Calculated properties

Cd2InLaSi in I4mm
functional: PET-MAD-S 1.6 (machine-learned potential)
G_VRH: 28.06 GPa
isotropic Young's modulus in the Voigt–Reuss–Hill (VRH) scheme: 74.14 GPa
single-crystal elastic constant C11: 110.1 GPa
single-crystal elastic constant C12: 51.63 GPa
single-crystal elastic constant C13: 49.19 GPa
single-crystal elastic constant C33: 101.5 GPa

CdLi2SiTe4 in I-42m
functional: vdW-DF-cx
G_VRH: 9.39 GPa
isotropic Young's modulus in the Voigt–Reuss–Hill (VRH) scheme: 25.41 GPa
single-crystal elastic constant C11: 41.02 GPa
single-crystal elastic constant C12: 30.18 GPa
single-crystal elastic constant C13: 21.89 GPa

In2Ga2AsSb3 in R-3m
functional: r2SCAN
G_VRH: 26.00 GPa
isotropic Young's modulus in the Voigt–Reuss–Hill (VRH) scheme: 68.31 GPa
single-crystal elastic constant C11: 96.41 GPa
single-crystal elastic constant C12: 38.47 GPa
single-crystal elastic constant C13: 48.12 GPa
single-crystal elastic constant C33: 87.19 GPa

Ge4Ru3 in C2/m
functional: MACE-MPA-0 (machine-learned potential)
G_VRH: 47.27 GPa
isotropic Young's modulus in the Voigt–Reuss–Hill (VRH) scheme: 129.0 GPa
Voigt-Reuss-Hill Poisson ratio ν_VRH: 0.364
v_L (polycrystal): 5.122 km/s
polycrystalline shear wave velocity: 2.368 km/s
Debye temperature from elastic wave velocities: 310.7 K

CuGa2Te4 in P-42m
functional: PET-OMAD-S (machine-learned potential)
G_VRH: 14.88 GPa
isotropic Young's modulus in the Voigt–Reuss–Hill (VRH) scheme: 39.34 GPa
energy relative to the Fmm2 phase: 1.47 meV atom⁻¹
Voigt-Reuss-Hill Poisson ratio ν_VRH: 0.322
v_L (polycrystal): 3.079 km/s
polycrystalline shear wave velocity: 1.577 km/s

FeMo4 in I4/m
functional: MACE-MPA-0 (machine-learned potential)
G_VRH: 87.17 GPa
isotropic Young's modulus in the Voigt–Reuss–Hill (VRH) scheme: 232.9 GPa
single-crystal elastic constant C11: 356.8 GPa
single-crystal elastic constant C12: 183.3 GPa
single-crystal elastic constant C13: 171.1 GPa
single-crystal elastic constant C33: 362.8 GPa

NiP3Si2 in Cm, ordered, space group Cm
functional: MACE-MPA-0 (machine-learned potential)
G_VRH: 33.73 GPa
isotropic Young's modulus in the Voigt–Reuss–Hill (VRH) scheme: 90.81 GPa
highest Γ-point phonon frequency of the simulation cell: 421.9 cm^-1
total-energy difference E − E(ordered Imm2): 31.22 meV atom⁻¹
Voigt-Reuss-Hill Poisson ratio ν_VRH: 0.346
v_L (polycrystal): 6.553 km/s

CoF6GaRb in P-31m
functional: MACE-MPA-0 (machine-learned potential)
G_VRH: 12.25 GPa
isotropic Young's modulus in the Voigt–Reuss–Hill (VRH) scheme: 31.89 GPa
highest Γ-point phonon frequency of the simulation cell: 449.2 cm^-1
total-energy difference E − E(ordered P312): 142.1 meV atom⁻¹
Voigt-Reuss-Hill Poisson ratio ν_VRH: 0.301
v_L (polycrystal): 3.543 km/s

NbAg2 in P6/mmm
functional: MACE-MPA-0 (machine-learned potential)
G_VRH: 36.69 GPa
isotropic Young's modulus in the Voigt–Reuss–Hill (VRH) scheme: 98.10 GPa
single-crystal elastic constant C11: 160.6 GPa
single-crystal elastic constant C12: 60.78 GPa
single-crystal elastic constant C13: 59.39 GPa
single-crystal elastic constant C33: 232.8 GPa

Co3Ni4 in I4/mmm
functional: PET-OMat-S (machine-learned potential)
G_VRH: 97.40 GPa
isotropic Young's modulus in the Voigt–Reuss–Hill (VRH) scheme: 248.9 GPa
single-crystal elastic constant C11: 352.2 GPa
single-crystal elastic constant C12: 66.02 GPa
single-crystal elastic constant C13: 144.8 GPa
single-crystal elastic constant C33: 264.0 GPa

B2Co2Y in Fddd
functional: MACE-MPA-0 (machine-learned potential)
G_VRH: 58.89 GPa
isotropic Young's modulus in the Voigt–Reuss–Hill (VRH) scheme: 157.5 GPa
Voigt-Reuss-Hill Poisson ratio ν_VRH: 0.338
v_L (polycrystal): 6.183 km/s
polycrystalline shear wave velocity: 3.062 km/s
Debye temperature from elastic wave velocities: 446.0 K

C5Nb4Ti in R-3m
functional: PET-OMat-S (machine-learned potential)
G_VRH: 161.6 GPa
isotropic Young's modulus in the Voigt–Reuss–Hill (VRH) scheme: 406.1 GPa
single-crystal elastic constant C11: 485.8 GPa
single-crystal elastic constant C12: 162.9 GPa
single-crystal elastic constant C13: 187.7 GPa
single-crystal elastic constant C33: 456.6 GPa

CrVO4-type aluminum orthophosphate
functional: SevenNet-l3i5+D3(BJ) (machine-learned potential)
G_VRH: 93.00 GPa
isotropic Young's modulus in the Voigt–Reuss–Hill (VRH) scheme: 223.2 GPa
Voigt-Reuss-Hill Poisson ratio ν_VRH: 0.200
v_L (polycrystal): 8.452 km/s
polycrystalline shear wave velocity: 5.175 km/s
Debye temperature from elastic wave velocities: 797.0 K
experimental value: AlPO4 (berlinite, P3121): shear modulus = 33 GPa (single crystal, 298 K, isotropic average); AlPO4 (α-quartz type, P3121): Poisson's ratio = 0.09 (298 K, Hill average from single-crystal constants, ultrasonic pulse), longitudinal speed of sound = 5.29 km/s (298 K, Hill average from single-crystal constants, ultrasonic pulse), transverse speed of sound = 3.55 km/s (298 K, Hill average from single-crystal constants, ultrasonic pulse), Debye temperature = 492.5 K (298 K, from elastic constants, ultrasonic pulse)

Hf4MoN4 in I4/m
functional: PET-MAD-S 1.6 (machine-learned potential)
G_VRH: 118.5 GPa
isotropic Young's modulus in the Voigt–Reuss–Hill (VRH) scheme: 303.9 GPa
single-crystal elastic constant C11: 394.3 GPa
single-crystal elastic constant C12: 187.0 GPa
single-crystal elastic constant C13: 96.37 GPa
single-crystal elastic constant C33: 548.5 GPa

cobalt trichloride in R-3
functional: r²SCAN+rVV10
G_VRH: 18.12 GPa
isotropic Young's modulus in the Voigt–Reuss–Hill (VRH) scheme: 45.54 GPa
single-crystal elastic constant C11: 104.6 GPa
single-crystal elastic constant C12: 26.96 GPa
single-crystal elastic constant C13: 8.27 GPa

Pd7W in Fm-3m
functional: PET-OMat-S (machine-learned potential)
G_VRH: 74.28 GPa
isotropic Young's modulus in the Voigt–Reuss–Hill (VRH) scheme: 198.0 GPa
single-crystal elastic constant C11: 257.9 GPa
single-crystal elastic constant C12: 166.7 GPa
single-crystal elastic constant C44: 103.0 GPa
Voigt-Reuss-Hill Poisson ratio ν_VRH: 0.333

CoRu2Si in F-43m
functional: HSE06
remark: doubtful: the cell is unstable against strain in DFT
G_VRH: 82.49 GPa
isotropic Young's modulus in the Voigt–Reuss–Hill (VRH) scheme: 220.9 GPa
single-crystal elastic constant C11: 301.6 GPa
single-crystal elastic constant C12: 192.7 GPa
single-crystal elastic constant C44: 109.0 GPa
Voigt-Reuss-Hill Poisson ratio ν_VRH: 0.339

LiCdInTe2Se in P1, P1 order with 56% unlike pairs
functional: PBEsol
G_VRH: 12.12 GPa
isotropic Young's modulus in the Voigt–Reuss–Hill (VRH) scheme: 32.22 GPa
highest Γ-point phonon frequency of the simulation cell: 396.7 cm^-1
total-energy difference E − E(ordered Cm): 12.50 meV atom⁻¹
Voigt-Reuss-Hill Poisson ratio ν_VRH: 0.329
v_L (polycrystal): 3.038 km/s

Ag3AuIn8 in I4122
functional: PET-MAD-S 1.6 (machine-learned potential)
G_VRH: 13.12 GPa
isotropic Young's modulus in the Voigt–Reuss–Hill (VRH) scheme: 36.49 GPa
highest Γ-point phonon frequency of the simulation cell: 163.7 cm^-1
total-energy difference E − E(ordered P422): -1.156 meV atom⁻¹
Voigt-Reuss-Hill Poisson ratio ν_VRH: 0.391
v_L (polycrystal): 2.876 km/s

lead(II) molybdate in I41/amd
functional: PET-MAD-S 1.6 (machine-learned potential)
G_VRH: 16.61 GPa
isotropic Young's modulus in the Voigt–Reuss–Hill (VRH) scheme: 46.10 GPa
single-crystal elastic constant C11: 110.0 GPa
single-crystal elastic constant C12: 35.01 GPa
single-crystal elastic constant C13: 47.04 GPa
single-crystal elastic constant C33: 145.7 GPa
experimental value: PbMoO4 (I41/a): Young's modulus = 66 GPa; PbMoO4 (wulfenite, I41/a): shear modulus = 25 GPa (single crystal, 298 K, isotropic average)

GaHfN4Zr2 in P2/m
functional: SevenNet-l3i5 (machine-learned potential)
G_VRH: 95.30 GPa
isotropic Young's modulus in the Voigt–Reuss–Hill (VRH) scheme: 252.6 GPa
Voigt-Reuss-Hill Poisson ratio ν_VRH: 0.326
v_L (polycrystal): 6.546 km/s
polycrystalline shear wave velocity: 3.330 km/s
Debye temperature from elastic wave velocities: 488.6 K

BaSnO3 in R-3m
functional: rigid-ion Morse (force field)
G_VRH: 44.13 GPa
isotropic Young's modulus in the Voigt–Reuss–Hill (VRH) scheme: 115.1 GPa
single-crystal elastic constant C11: 159.7 GPa
single-crystal elastic constant C12: 58.65 GPa
single-crystal elastic constant C13: 54.64 GPa
single-crystal elastic constant C33: 236.4 GPa
experimental value: BaSnO3 (Pm-3m): shear modulus = 99.9 GPa (ceramic, 298 K, 95% dense); BaSnO3 (cubic, Pm-3m): Young's modulus = 244 GPa (ceramic, 298 K, about 95% dense)

CrNbCN in P4/mmm
functional: SevenNet-l3i5 (machine-learned potential)
G_VRH: 118.5 GPa
isotropic Young's modulus in the Voigt–Reuss–Hill (VRH) scheme: 308.8 GPa
Voigt-Reuss-Hill Poisson ratio ν_VRH: 0.303
v_L (polycrystal): 7.755 km/s
polycrystalline shear wave velocity: 4.124 km/s
Debye temperature from elastic wave velocities: 632.9 K

La4SSe5 in Immm
functional: PET-OMAD-S (machine-learned potential)
G_VRH: 14.73 GPa
isotropic Young's modulus in the Voigt–Reuss–Hill (VRH) scheme: 39.67 GPa
Voigt-Reuss-Hill Poisson ratio ν_VRH: 0.347
v_L (polycrystal): 3.445 km/s
polycrystalline shear wave velocity: 1.668 km/s
Debye temperature from elastic wave velocities: 178.0 K